Simulation summary

[HSE06 (relaxed in HSE06) + transition-state theory with r2SCAN prefactors] low-density a-InGaZnO4 containing one V_O, ρ = 4.75 g cm⁻³, 168-atom model no. 3 (remark: a learned potential made the glass; not checked against measurements; the highest saddle's energy is only estimated): log D_0 (base 10, D_0 in cm²/s) from the Arrhenius relation D = D_0 exp(-E_a/kT), q = +2, 100 to 400 °C = 0.3
[HSE06 (relaxed in HSE06) + transition-state theory with r2SCAN prefactors] interstitial H in amorphous In-Ga-Zn-O with an In:Ga:Zn atomic ratio of 3:2:1, 174-atom model no. 5 (remark: a learned potential made the glass; the activation energy is too high, to judge by measurements): log D_0 (base 10, D_0 in cm²/s) from the Arrhenius relation D = D_0 exp(-E_a/kT), q = +1, 100 to 400 °C = -2.5
[r2SCAN + transition-state theory] interstitial H in amorphous In-Ga-Zn-O with an In:Ga:Zn atomic ratio of 1:3:6, 154-atom model no. 2 (remark: a learned potential made the glass; the activation energy is too high, to judge by measurements): log D_0 (base 10, D_0 in cm²/s) from the Arrhenius relation D = D_0 exp(-E_a/kT), q = +1, 100 to 400 °C = -0.7